Ca4Sr2As3F2 [I4/mmm, No. 139] was studied in r²SCAN, where its average volume per atom equals 23.8 A^3/atom. Within r²SCAN, CdNa4Si2Se6 [C2, No. 5] is found to have an average atomic basin volume of sodium from Bader analysis of 9.9 Å³, an average atomic basin volume of cadmium from Bader analysis of 18.6 Å³, an average atomic basin volume of silicon from Bader analysis of 10.7 Å³ and an average atomic basin volume of selenium from Bader analysis of 38.9 Å³. Within r²SCAN+rVV10, Ga2ZnPo4 [P-42m, No. 111] is found to have an average volume per atom of 32.8 A^3/atom. Within r²SCAN, intermetallic La4ScAg5 [P4/mmm, No. 123] is found to have a La 5d PDOS at EF (states/eV/La atom) of 1.23, a La 4f PDOS at EF (states/eV/La atom) of 0.12, a Sc 3d PDOS at EF (states/eV/Sc atom) of 1.07 and an Ag 4d PDOS at EF (states/eV/Ag atom) of 0.075. Within r²SCAN, La3MoC3 [Cmcm] is found to have an EFG Vzz (Mo) of 21.8 ×10²¹ V/m², an asymmetry parameter η of the Mo EFG tensor of 0.41, a magnitude of e²qQ/h at the Mo site of 11.6 MHz and a highest ν_NQR(Mo) of 3.37 MHz. RbKAsH [Cm] was studied in r²SCAN+rVV10 shifted to the HSE06 gap, where its principal refractive index at 589 nm (axis inclined 5° to c) equals 2.04, its refractive index (589 nm, nearly ⊥ bc plane) equals 2.46 and its refractive index along the b axis at 589 nm equals 2.48. Within r²SCAN+rVV10, Ba5YS6 [C2/m] is found to have a Ba 5d PDOS at EF (states/eV/Ba atom) of 0.39, an Y 4d PDOS at EF (states/eV/Y atom) of 0.39 and a S 3p PDOS at EF (states/eV/S atom) of 0.023. Within r²SCAN, intermetallic Ba2MgAl [Cmcm, No. 63] is found to have a stiffness coefficient c11 of 50.5 GPa, a stiffness coefficient c12 of 10.7 GPa, a stiffness coefficient c13 of 7.9 GPa, a stiffness coefficient c22 of 45.2 GPa, a stiffness coefficient c23 of 14.0 GPa and a stiffness coefficient c33 of 40.3 GPa. Within r²SCAN, scandium gallium carbide (Sc3GaC) [Pm-3m, No. 221] is found to have an occupation n_3d per Sc atom of 1.7, a band center ε_3d − EF of occupied Sc states of -1.89 eV, an occupation n_4s per Ga atom of 1.3, a band center ε_4s − EF of occupied Ga states of -6.01 eV, an occupation n_4p per Ga atom of 2.9 and a band center ε_4p − EF of occupied Ga states of -1.35 eV. orthorhombic Ca2Si was studied in HSE06, where its computed E_gap equals 0.71 eV. Experimentally, Ca2Si (Pnma) has a band gap of 0.9 eV (298 K). Within r²SCAN+U+rVV10, rubidium magnesium manganese chloride (RbMgMnCl5) [C2/c, No. 15] is found to have a maximum local spin magnetic moment μ_spin within a sphere of 4.34 μ_B. cesium mercury iodide (CsHgI3) [C2/m, No. 12] was studied in r²SCAN+rVV10, where its occupation n_5p per Cs atom equals 6.0, its Cs 5p-band center vs. VBM (occupied states) equals -7.54 eV, its occupation n_5d per Hg atom equals 10, its Hg 5d-band center vs. VBM (occupied states) equals -6.14 eV, its occupation n_5p per I atom equals 5.5 and its I 5p-band center vs. VBM (occupied states) equals -1.24 eV.